Computed values

Calculations on the gas-phase metathesis of Ir(CH2CHCH2)(CO)3 with SiH3N(CH3)2 to form Ir(N(CH3)2)(CO)3 and SiH3CH2CHCH2 with r2SCAN-D4//ωB97X-D3(BJ) (remark: not checked against measurements; a far lower saddle may exist) yield an activation enthalpy at 298 K (from separated reactants, singlet path) of 102.6 kJ/mol.

Calculations on the Sc-N pair (Sc_Al–N_i) in w-aluminium nitride (charge 0, spin 1/2, about Cs symmetry, nucleus: Al with 4 N at 1.87 to 1.90 Å, 4.49 Å from the atom with the most spin, mean of 2 alike) with DD-PBE0 on HSE06 geometries (remark: the isotropic part lacks core polarization) yield an isotropic ²⁷Al hyperfine coupling a of 12.3 MHz and an axial ²⁷Al hyperfine coupling b (A∥ = a + 2b) of 1.27 MHz.